Computed values

## SiO2 on Si(110), O atom (bonded to 2 Si at 1.62 to 1.63 Å with an angle of 146°; 5.5 Å into the amorphous SiO2 from the interface) in a stack
HSE results
remark: one small model of the interface
ground-state O partial charge from intrinsic atomic orbitals: -0.91 e

## orthorhombic HfO2(100) on amorphous SiO2, added O atom (bonded to 2 Si at 1.60 to 1.66 Å with an angle of 130°; 4.1 Å into the amorphous SiO2 from the interface) at interstitial O (charge -2; 4.1 Å into the amorphous SiO2 from the interface) in a stack
HSE results
remark: one small model of the interface; atoms move off their sites
ground-state O partial charge from intrinsic atomic orbitals: -0.92 e

## a-Al2O3/a-InGaZn4O7 stack, O atom (bonded to 1 H at 0.97 Å and 2 Al at 1.83 to 1.91 Å; bonded to the added H; 2.6 Å into the amorphous Al2O3 from the interface) at an O vacancy with added 2 H (charge +2; 1.2 Å into the amorphous Al2O3 from the interface) in a stack
HSE results
remark: one small model of the interface; includes a wider rearrangement of the stack
ground-state O partial charge from intrinsic atomic orbitals: -0.78 e

## Ge(001)–Al2O3 interface, O atom (bonded to 2 Ge at 1.78 to 1.80 Å with an angle of 136°; 0.2 Å into the amorphous Al2O3 from the interface) in a stack
HSE results
remark: one small model of the interface
ground-state O partial charge from intrinsic atomic orbitals: -0.80 e

## amorphous Al2O3 on ZnO(11-20), O atom (bonded to 3 Zn at 1.88 to 1.91 Å; 0.8 Å into the ZnO from the interface) in a stack
HSE results
remark: one small model of the interface
ground-state O partial charge from intrinsic atomic orbitals: -1.40 e

## Al-incorporated HfO2/SiO2 on Si(001), O atom (bonded to 3 Hf at 2.00 to 2.08 Å; 1.0 Å into the amorphous HfO2 from the SiO2/HfO2 interface nearest the channel's lower face) in a stack
HSE results
remark: one small model of the interface
ground-state O partial charge from intrinsic atomic orbitals: -0.74 e

## a-Al2O3/a-InGaZnO4 stack, O atom (bonded to 1 H at 1.00 Å, 1 Sn at 1.97 Å and 1 Zn at 2.03 Å; bonded to the added H and Sn; 0.6 Å into the amorphous InGaZnO4 from the interface) at Sn on Ga's site with added H (charge +2; 0.5 Å into the amorphous InGaZnO4 from the interface) in a stack
HSE results
remark: one small model of the interface; includes a wider rearrangement of the stack; atoms move off their sites
ground-state O partial charge from intrinsic atomic orbitals: -0.88 e

## amorphous SiO2 on amorphous InGaZnO4, O atom (bonded to 1 H at 1.00 Å, 1 Si at 1.68 Å and 1 Ga at 2.15 Å; bonded to the added H; 0.6 Å into the amorphous InGaZnO4 from the interface) at interstitial H (charge +1; at the interface) in a stack
HSE results
remark: one small model of the interface; includes a wider rearrangement of the stack
ground-state O partial charge from intrinsic atomic orbitals: -0.79 e

## SiO2/Si0.5Ge0.5(001) stack with the Si0.5Ge0.5 coherently strained to silicon, O atom (bonded to 2 Si at 1.60 to 1.64 Å with an angle of 150°; 3.0 Å from the defect's centre; 4.2 Å into the amorphous SiO2 from the interface) at interstitial H (charge -1; 4.5 Å into the amorphous SiO2 from the interface) in a stack
HSE results
remark: one small model of the interface; the alloy is an ordered stand-in
ground-state O partial charge from intrinsic atomic orbitals: -0.93 e

## amorphous Al2O3 on β-Ga2O3(-201), O atom (bonded to 2 Al at 1.82 to 1.90 Å and 2 Ga at 2.15 to 2.22 Å; 1.2 Å into the amorphous Al2O3 from the interface) in a stack
HSE results
remark: one small model of the interface; the glass has partly ordered
ground-state O partial charge from intrinsic atomic orbitals: -0.82 e

## nitrided SiO2 on the polar faces of 4H-SiC, O atom (bonded to 1 H at 1.03 Å and 1 Si at 1.58 Å with an angle of 126°; bonded to the added H; 1.5 Å into the amorphous SiO2 from the interface at the C face (000-1) of 4H-SiC) at interstitial H (charge -1; 0.7 Å into the amorphous SiO2 from the interface at the C face (000-1) of 4H-SiC) in a stack
HSE results
remark: one small model of the interface; the H stays a proton, with its electrons on the stack's own atoms
ground-state O partial charge from intrinsic atomic orbitals: -0.89 e

## a-HfO2/a-InGa3Zn2O8 stack, O atom (bonded to 1 Ga at 1.85 Å, 1 Zn at 2.04 Å and 1 In at 2.05 Å; 2.5 Å from the defect's centre; 2.7 Å into the amorphous InGa3Zn2O8 from the interface) at an O vacancy (charge +2; 4.1 Å into the amorphous InGa3Zn2O8 from the interface) in a stack
HSE results
remark: one small model of the interface; includes a wider rearrangement of the stack; atoms move off their sites
ground-state O partial charge from intrinsic atomic orbitals: -0.91 e

## SiO2 on Si0.75Ge0.25(001) strained to Si, O atom (bonded to 2 Si at 1.61 to 1.62 Å with an angle of 157°; 4.7 Å into the amorphous SiO2 from the interface) in a stack
HSE results
remark: one small model of the interface; the alloy is an ordered stand-in
ground-state O partial charge from intrinsic atomic orbitals: -0.92 e

## Si(001)–Si4O5N2 interface, O atom (bonded to 2 Si at 1.61 to 1.63 Å with an angle of 126°; 3.3 Å from the defect's centre; 5.4 Å into the amorphous Si4O5N2 from the interface) at a Si dangling bond (backed by two N and one O) with added F (charge 0; 2.4 Å into the amorphous Si4O5N2 from the interface) in a stack
HSE results
remark: one small model of the interface
ground-state O partial charge from intrinsic atomic orbitals: -0.90 e

## a-Al2O3/a-In3GaZn2O8 stack, O atom (bonded to 1 Al at 1.76 Å, 1 Ga at 1.99 Å and 1 In at 2.26 Å; 2.7 Å from the defect's centre; 0.6 Å into the amorphous In3GaZn2O8 from the interface) at an O vacancy (charge 0; 2.8 Å into the amorphous In3GaZn2O8 from the interface) in a stack
HSE results
remark: one small model of the interface; includes a wider rearrangement of the stack
ground-state O partial charge from intrinsic atomic orbitals: -0.87 e

## Si(001)–HfO2 interface, O atom (bonded to 2 Si at 1.64 Å with an angle of 157°; 1.6 Å from the defect's centre; 0.2 Å into the Si from the interface) at a Si dangling bond (backed by two Si and one O) (charge 0; spin moment 1 μB; 0.6 Å into the Si from the interface) in a stack
HSE results
remark: one small model of the interface
ground-state O partial charge from intrinsic atomic orbitals: -0.90 e